| Crystal | Symmetry | Case | Functional | Remark | Result |
|---|---|---|---|---|---|
| HfCu₂SeS₂ | C2/m, No. 12 | electrons in the conduction band | HSE06+SOC | - | thermopower at 600 K for a doping level of 1e+18 cm⁻³ -587 μV K⁻¹; thermopower at 600 K for a doping level of 1e+19 cm⁻³ -390 μV K⁻¹; thermopower at 600 K for a doping level of 1e+20 cm⁻³ -203 μV K⁻¹; thermopower at 600 K for a doping level of 1e+21 cm⁻³ -45 μV K⁻¹ |
| cotunnite-type lead difluoride | - | electrons in the conduction band | HSE06+SOC | - | thermopower at 600 K for a doping level of 1e+18 cm⁻³ -679 μV K⁻¹; thermopower at 600 K for a doping level of 1e+19 cm⁻³ -482 μV K⁻¹; thermopower at 600 K for a doping level of 1e+20 cm⁻³ -296 μV K⁻¹; thermopower at 600 K for a doping level of 1e+21 cm⁻³ -148 μV K⁻¹ |
| SnGeTe2 | Pm | electrons | HSE06+SOC | - | thermopower at 600 K for a doping level of 1e+19 cm⁻³ -216 μV K⁻¹; thermopower at 600 K for a doping level of 1e+20 cm⁻³ -139 μV K⁻¹; thermopower at 600 K for a doping level of 1e+21 cm⁻³ -91 μV K⁻¹ |
| strontium aluminum phosphide Sr₃Al₂P₄ | C2/c, No. 15 | p-type carriers | r2SCAN+SOC | - | thermopower at 600 K for a doping level of 1e+18 cm⁻³ 534 μV K⁻¹; thermopower at 600 K for a doping level of 1e+19 cm⁻³ 338 μV K⁻¹; thermopower at 600 K for a doping level of 1e+20 cm⁻³ 159 μV K⁻¹; thermopower at 600 K for a doping level of 1e+21 cm⁻³ 43 μV K⁻¹ |
| barium strontium molybdenum oxide Ba₂SrMoO₆ | I4/m, No. 87 | electrons in the conduction band | HSE06+SOC | - | thermopower at 600 K for a doping level of 1e+18 cm⁻³ -664 μV K⁻¹; thermopower at 600 K for a doping level of 1e+19 cm⁻³ -466 μV K⁻¹; thermopower at 600 K for a doping level of 1e+20 cm⁻³ -274 μV K⁻¹; thermopower at 600 K for a doping level of 1e+21 cm⁻³ -113 μV K⁻¹ |
| potassium hexahydroxyplumbate | R3̄, No. 148 | p-type carriers | HSE06+SOC | - | thermopower at 600 K for a doping level of 1e+18 cm⁻³ 831 μV K⁻¹; thermopower at 600 K for a doping level of 1e+19 cm⁻³ 633 μV K⁻¹; thermopower at 600 K for a doping level of 1e+20 cm⁻³ 434 μV K⁻¹; thermopower at 600 K for a doping level of 1e+21 cm⁻³ 235 μV K⁻¹ |
| CsNa₃P₄O₁₂·4H₂O | Imm2, No. 44 | p-type carriers | r2SCAN+SOC | The holes are so heavy that they may hop rather than move in bands, which the calculation assumes | thermopower at 600 K for a doping level of 1e+18 cm⁻³ 789 μV K⁻¹; thermopower at 600 K for a doping level of 1e+19 cm⁻³ 590 μV K⁻¹; thermopower at 600 K for a doping level of 1e+20 cm⁻³ 392 μV K⁻¹; thermopower at 600 K for a doping level of 1e+21 cm⁻³ 189 μV K⁻¹ |
| indium tin bromide InSn₂Br₅ | I4/mcm, No. 140 | electrons in the conduction band | HSE06+SOC | - | thermopower at 600 K for a doping level of 1e+18 cm⁻³ -570 μV K⁻¹; thermopower at 600 K for a doping level of 1e+19 cm⁻³ -373 μV K⁻¹; thermopower at 600 K for a doping level of 1e+20 cm⁻³ -184 μV K⁻¹; thermopower at 600 K for a doping level of 1e+21 cm⁻³ -78 μV K⁻¹ |